First-principles data

monoclinic (P21/c) ZrO2 with Y on 6.25% of the cation sites and compensating vacancies on 1.56% of the O sites, with the dopants filling adjacent cation planes in turn, normal to the polar phase's b axis, stress-free, Zr30Y2O63 cell | r2SCAN | shortest edge of the pseudocubic cell 5.174 Å | middle edge of the pseudocubic cell 5.237 Å | longest edge of the pseudocubic cell 5.345 Å
polar Pca2₁ phase of HfO2 with 3.12 cat.% Mg and compensating vacancies on 1.56% of O sites, polar-phase (111) in-plane lattice, ε∥ = -3%, this phase in its lowest-energy epitaxial orientation, single quasirandom Hf31MgO63 supercell | LDA (remark: not checked against measurements) | shortest edge of the pseudocubic cell 4.933 Å | middle edge of the pseudocubic cell 4.962 Å | longest edge of the pseudocubic cell 5.109 Å
polar Pca2₁ phase of ZrO2 with 3.12 cat.% Ba and compensating vacancies on 1.56% of O sites, polar-phase (001) in-plane lattice, ε∥ = -2%, this phase in its lowest-energy epitaxial orientation, single quasirandom Zr31BaO63 supercell | r2SCAN (remark: not checked against measurements) | shortest edge of the pseudocubic cell 4.973 Å | middle edge of the pseudocubic cell 5.202 Å | longest edge of the pseudocubic cell 5.325 Å
erbium-doped tetragonal Hf0.5Zr0.5O2 (space group P42/nmc) with Er on 6.25% of its cation sites and compensating vacancies on 1.56% of its O sites, polar-phase (001) in-plane lattice, ε∥ = 0%, this phase in its lowest-energy epitaxial orientation, single quasirandom Hf15Zr15Er2O63 supercell | r2SCAN (remark: not checked against measurements; the tetragonal cell is distorted, and is tetragonal only on average) | shortest edge of the pseudocubic cell 5.065 Å | middle edge of the pseudocubic cell 5.110 Å | longest edge of the pseudocubic cell 5.277 Å
monoclinic ZrO2 (P21/c) alloyed with Sc and V at 3.12% and 3.12% of the metal sites, respectively, fully relaxed Zr30ScVO64 supercell, one special quasi-random structure | HSE06 (remark: not checked against measurements) | shortest edge of the pseudocubic cell 5.142 Å | middle edge of the pseudocubic cell 5.171 Å | longest edge of the pseudocubic cell 5.340 Å
ZrO2 with the monoclinic P21/c structure, Ga acceptors on 6.25% of the cation sublattice, O-site vacancies (1.56%) providing charge compensation, fully relaxed Zr30Ga2O63 supercell, one special quasi-random structure | PBEsol (remark: not checked against measurements) | shortest edge of the pseudocubic cell 5.130 Å | middle edge of the pseudocubic cell 5.177 Å | longest edge of the pseudocubic cell 5.306 Å
antipolar orthorhombic (Pbca) ZrO2 with Ce on 12.5% of the cation sites, with the dopants filling adjacent cation planes in turn, normal to the polar phase's b axis, stress-free, Zr28Ce4O64 cell | r2SCAN+rVV10 | shortest edge of the pseudocubic cell 5.093 Å | middle edge of the pseudocubic cell 5.135 Å | longest edge of the pseudocubic cell 5.291 Å
polar Pca2₁ phase of Hf0.5Zr0.5O2 with 3.12 cat.% Ca and compensating vacancies on 1.56% of O sites, polar-phase (111) in-plane lattice, ε∥ = -1%, this phase in its lowest-energy epitaxial orientation, single quasirandom Zr16Hf15CaO63 supercell | r2SCAN+rVV10 (remark: not checked against measurements) | shortest edge of the pseudocubic cell 5.031 Å | middle edge of the pseudocubic cell 5.068 Å | longest edge of the pseudocubic cell 5.229 Å
antipolar o-ZrO2 (Pbca) with 3.12% Mg cation substitution compensated by 1.56% vacancies on the O sublattice, polar-phase (111) in-plane lattice, ε∥ = 0%, this phase in its lowest-energy epitaxial orientation, single quasirandom Zr31MgO63 supercell | r2SCAN+rVV10 (remark: not checked against measurements) | shortest edge of the pseudocubic cell 5.043 Å | middle edge of the pseudocubic cell 5.093 Å | longest edge of the pseudocubic cell 5.264 Å
antipolar o-HfO2 (Pbca) with 6.25% Al cation substitution compensated by 1.56% vacancies on the O sublattice, polar-phase (001) in-plane lattice, ε∥ = +1%, this phase in its lowest-energy epitaxial orientation, single quasirandom Hf30Al2O63 supercell | r2SCAN+rVV10 (remark: not checked against measurements) | shortest edge of the pseudocubic cell 4.937 Å | middle edge of the pseudocubic cell 5.048 Å | longest edge of the pseudocubic cell 5.275 Å
monoclinic (P21/c) ZrO2 with Gd on 12.5% of the cation sites and compensating vacancies on 3.12% of the O sites, stress-free, one quasi-random Zr28Gd4O62 cell | HSE06 (remark: not checked against measurements) | shortest edge of the pseudocubic cell 5.199 Å | middle edge of the pseudocubic cell 5.232 Å | longest edge of the pseudocubic cell 5.353 Å
antipolar orthorhombic (Pbca) HfO2 with Si on 18.8% of the cation sites, stress-free, one quasi-random Hf26Si6O64 cell | r2SCAN+rVV10 (remark: not checked against measurements) | shortest edge of the pseudocubic cell 4.948 Å | middle edge of the pseudocubic cell 5.045 Å | longest edge of the pseudocubic cell 5.135 Å
monoclinic Hf0.5Zr0.5O2 (P21/c) alloyed with Ga and Nb at 12.5% and 12.5% of the metal sites, respectively, fully relaxed Hf12Zr12Ga4Nb4O64 supercell, one special quasi-random structure | HSE06 (remark: not checked against measurements) | shortest edge of the pseudocubic cell 5.085 Å | middle edge of the pseudocubic cell 5.097 Å | longest edge of the pseudocubic cell 5.322 Å
polar Pca2₁ phase of HfO2 with 3.12 cat.% Ca and compensating vacancies on 1.56% of O sites, polar-phase (001) in-plane lattice, ε∥ = -2%, this phase in its lowest-energy epitaxial orientation, single quasirandom Hf31CaO63 supercell | r2SCAN+rVV10 (remark: not checked against measurements) | shortest edge of the pseudocubic cell 4.921 Å | middle edge of the pseudocubic cell 5.131 Å | longest edge of the pseudocubic cell 5.257 Å
antipolar Pbca HfO2 co-doped with 3.12% La and 3.12% Al on the cation sublattice and charge-compensated by 1.56% vacancies on the O sublattice, fully relaxed Hf30LaAlO63 supercell, one special quasi-random structure | r2SCAN+rVV10 (remark: not checked against measurements) | shortest edge of the pseudocubic cell 4.991 Å | middle edge of the pseudocubic cell 5.056 Å | longest edge of the pseudocubic cell 5.215 Å
polar Pca2₁ phase of ZrO2 with 6.25 cat.% Sc and compensating vacancies on 1.56% of O sites, polar-phase (001) in-plane lattice, ε∥ = -1%, this phase in its lowest-energy epitaxial orientation, single quasirandom Zr30Sc2O63 supercell | PBEsol (remark: not checked against measurements) | shortest edge of the pseudocubic cell 4.999 Å | middle edge of the pseudocubic cell 5.115 Å | longest edge of the pseudocubic cell 5.194 Å
polar Pca2₁ phase of Hf0.5Zr0.5O2 with 6.25 cat.% Y and compensating vacancies on 1.56% of O sites, polar-phase (111) in-plane lattice, ε∥ = +3%, this phase in its lowest-energy epitaxial orientation, single quasirandom Hf15Zr15Y2O63 supercell | r2SCAN+rVV10 (remark: not checked against measurements) | shortest edge of the pseudocubic cell 5.124 Å | middle edge of the pseudocubic cell 5.137 Å | longest edge of the pseudocubic cell 5.323 Å
antipolar orthorhombic (Pbca) ZrO2 with Sr on 3.12% of the cation sites and compensating vacancies on 1.56% of the O sites, clamped to the polar phase's (111) plane at -3% biaxial strain, in its own lowest orientation, one quasi-random Zr31SrO63 cell | r2SCAN (remark: not checked against measurements) | shortest edge of the pseudocubic cell 5.008 Å | middle edge of the pseudocubic cell 5.077 Å | longest edge of the pseudocubic cell 5.224 Å
m-phase Hf0.5Zr0.5O2 (P21/c) with a carbon content of 3.12% of all cations, fully relaxed Zr16Hf15CO64 supercell, one special quasi-random structure | r2SCAN (remark: not checked against measurements) | shortest edge of the pseudocubic cell 5.151 Å | middle edge of the pseudocubic cell 5.187 Å | longest edge of the pseudocubic cell 5.323 Å
monoclinic ZrO2 (P21/c) alloyed with Gd and Ta at 3.12% and 3.12% of the metal sites, respectively, fully relaxed Zr30GdTaO64 supercell, one special quasi-random structure | PBEsol (remark: not checked against measurements) | shortest edge of the pseudocubic cell 5.133 Å | middle edge of the pseudocubic cell 5.217 Å | longest edge of the pseudocubic cell 5.298 Å
antipolar o-HfO2 (Pbca) with 12.5% Nd cation substitution compensated by 3.12% vacancies on the O sublattice, fully relaxed Hf28Nd4O62 supercell, one special quasi-random structure | r2SCAN+rVV10 (remark: not checked against measurements) | shortest edge of the pseudocubic cell 5.073 Å | middle edge of the pseudocubic cell 5.136 Å | longest edge of the pseudocubic cell 5.240 Å
tetragonal (P42/nmc) HfO2 with Sm on 12.5% of the cation sites and compensating vacancies on 3.12% of the O sites, stress-free, one quasi-random Hf28Sm4O62 cell | HSE06 (remark: not checked against measurements; the tetragonal cell is distorted, and is tetragonal only on average; nearer to cubic than to tetragonal) | shortest edge of the pseudocubic cell 5.127 Å | middle edge of the pseudocubic cell 5.145 Å | longest edge of the pseudocubic cell 5.147 Å
monoclinic (P21/c) Hf0.5Zr0.5O2 with Zn on 9.38% of the cation sites and compensating vacancies on 4.69% of the O sites, stress-free, one quasi-random Zr15Hf14Zn3O61 cell | r2SCAN+rVV10 (remark: not checked against measurements) | shortest edge of the pseudocubic cell 5.137 Å | middle edge of the pseudocubic cell 5.152 Å | longest edge of the pseudocubic cell 5.299 Å
gallium-doped tetragonal Hf0.5Zr0.5O2 (space group P42/nmc) with Ga on 6.25% of its cation sites and compensating vacancies on 1.56% of its O sites, polar-phase (111) in-plane lattice, ε∥ = +2%, this phase in its lowest-energy epitaxial orientation, single quasirandom Hf15Zr15Ga2O63 supercell | PBEsol (remark: not checked against measurements; the tetragonal cell is distorted, and is tetragonal only on average) | shortest edge of the pseudocubic cell 5.075 Å | middle edge of the pseudocubic cell 5.079 Å | longest edge of the pseudocubic cell 5.217 Å